Calculated properties

With r2SCAN+rVV10, we obtain for a random solid solution of CdS<sub>0.75</sub>Se<sub>0.25</sub> (P6<sub>3</sub>mc, #186) a ⟨d<sub>NN</sub>(Cd–S)⟩ of 2.54 Å and a ⟨d<sub>NN</sub>(Cd–Se)⟩ of 2.63 Å. With DFT (r2SCAN), we obtain for a random solid solution of Cu<sub>2</sub>Cd<sub>0.083</sub>Zn<sub>0.917</sub>GeSe<sub>4</sub> (I-42m, #121) a ⟨d<sub>NN</sub>(Cd–Se)⟩ of 2.64 Å and a ⟨d<sub>NN</sub>(Zn–Se)⟩ of 2.48 Å. Calculations on a random solid solution of Ti<sub>0.5</sub>Zr<sub>0.5</sub>C (Fm-3m, #225) with DFT (r2SCAN) yield a ⟨d<sub>NN</sub>(Ti–C)⟩ of 2.24 Å and a ⟨d<sub>NN</sub>(Zr–C)⟩ of 2.30 Å. With DFT (r2SCAN), we obtain for a random solid solution of Al<sub>0.933</sub>Mn<sub>0.067</sub>As (F-43m, #216) a ⟨d<sub>NN</sub>(Al–As)⟩ of 2.46 Å and a ⟨d<sub>NN</sub>(Mn–As)⟩ of 2.49 Å. With DFT (r2SCAN), we obtain for a random solid solution of Cu<sub>2</sub>MgSiSeS<sub>3</sub> (Pmn2<sub>1</sub>, #31) a ⟨d<sub>NN</sub>(Cu–Se)⟩ of 2.43 Å, a ⟨d<sub>NN</sub>(Cu–S)⟩ of 2.30 Å, a ⟨d<sub>NN</sub>(Mg–Se)⟩ of 2.57 Å, a ⟨d<sub>NN</sub>(Mg–S)⟩ of 2.47 Å, a ⟨d<sub>NN</sub>(Si–Se)⟩ of 2.28 Å and a ⟨d<sub>NN</sub>(Si–S)⟩ of 2.15 Å. Calculations on a random solid solution of Ti<sub>0.75</sub>Hf<sub>0.25</sub>Si (Pnma, #62) with DFT (r2SCAN) yield a ⟨d<sub>NN</sub>(Ti–Si)⟩ of 2.64 Å and a ⟨d<sub>NN</sub>(Hf–Si)⟩ of 2.69 Å. Calculations on a random solid solution of Ti<sub>0.238</sub>Hf<sub>0.762</sub>Te<sub>2</sub> (P-3m1, #164) with r2SCAN+rVV10 yield a ⟨d<sub>NN</sub>(Ti–Te)⟩ of 2.80 Å and a ⟨d<sub>NN</sub>(Hf–Te)⟩ of 2.87 Å. Calculations on a random alloy of Y0.208Lu1.792O3 (Ia-3) with DFT (r2SCAN) yield a ⟨d<sub>NN</sub>(Y–O)⟩ of 2.27 Å and a ⟨d<sub>NN</sub>(Lu–O)⟩ of 2.23 Å. With r2SCAN+U, we obtain for a random alloy of Ta2V0.5Fe0.5O6 (P42/mnm) a ⟨d<sub>NN</sub>(V–O)⟩ of 2.13 Å and a ⟨d<sub>NN</sub>(Fe–O)⟩ of 2.14 Å. With DFT (r2SCAN), we obtain for a random alloy of Ti0.733Ta0.267C (Fm-3m) a ⟨d<sub>NN</sub>(Ti–C)⟩ of 2.18 Å and a ⟨d<sub>NN</sub>(Ta–C)⟩ of 2.19 Å. With r2SCAN+rVV10, we obtain for a random solid solution of Cd<sub>0.371</sub>Mg<sub>0.629</sub>Te (F-43m, #216) a ⟨d<sub>NN</sub>(Cd–Te)⟩ of 2.83 Å and a ⟨d<sub>NN</sub>(Mg–Te)⟩ of 2.79 Å. With DFT (r2SCAN), we obtain for a random solid solution of SrCuTe<sub>0.733</sub>S<sub>0.267</sub>F (P4/nmm, #129) a ⟨d<sub>NN</sub>(Cu–Te)⟩ of 2.68 Å and a ⟨d<sub>NN</sub>(Cu–S)⟩ of 2.40 Å. Calculations on a random solid solution of Y<sub>0.9</sub>In<sub>0.1</sub>TaO<sub>4</sub> (P2/c, #13) with DFT (r2SCAN) yield a ⟨d<sub>NN</sub>(Y–O)⟩ of 2.38 Å and a ⟨d<sub>NN</sub>(In–O)⟩ of 2.39 Å. Calculations on a random alloy of In2Si0.7Ge1.3O7 (C2/m) with DFT (r2SCAN) yield a ⟨d<sub>NN</sub>(Si–O)⟩ of 1.63 Å and a ⟨d<sub>NN</sub>(Ge–O)⟩ of 1.75 Å. With DFT (r2SCAN), we obtain for a random alloy of CuAlS1.5Se0.5 (I-42d) a ⟨d<sub>NN</sub>(Cu–S)⟩ of 2.31 Å, a ⟨d<sub>NN</sub>(Cu–Se)⟩ of 2.43 Å, a ⟨d<sub>NN</sub>(Al–S)⟩ of 2.27 Å and a ⟨d<sub>NN</sub>(Al–Se)⟩ of 2.38 Å. Calculations on a random solid solution of Zn<sub>0.5</sub>Mn<sub>0.5</sub>Se (F-43m, #216) with DFT (r2SCAN) yield a ⟨d<sub>NN</sub>(Zn–Se)⟩ of 2.46 Å and a ⟨d<sub>NN</sub>(Mn–Se)⟩ of 2.52 Å.